Computed values

- VAgZn6 (P4/mmm): DFT-PBEsol computed bandgap energy 0.0 eV
- C4H12Br4CuN2 (C2/c), at 3 GPa: PBEsol+DMFT computed bandgap energy 0.0 eV